Calculated properties

[MACE-MPA-0 (machine-learned potential)] orthorhombic Ta2Co2GeSi (No. 26): mean atomic volume = 14 Å^3/atom
[r2SCAN] triclinic CuAg3Zn2Si2S8 (No. 1), -1% [010] uniaxial strain: electron effective mass m* = 0.23 m_0
[PBEsol] tetragonal MnRu2PtNi4 (No. 123), at the lattice parameters of MnFe2PtNi4: density of states within about 0.2 eV of the Fermi energy = 1.410 states/eV per atom, spin polarisation of the electronic states near the Fermi level = 14.38 %, maximum atom-resolved spin moment = 2.280 μ_B, MCA energy (positive for easy-axis anisotropy) = 0.123 meV atom⁻¹, K_MCA (> 0 for an easy axis) = 1.726 MJ/m³, orbital magnetic moment of the most magnetic element = 0.034 μ_B
[PET-OMat-S (machine-learned potential)] tetragonal Cr2NiPt5 (No. 139) (remark: without LO-TO splitting): highest-frequency Γ mode without LO–TO splitting = 223 cm^-1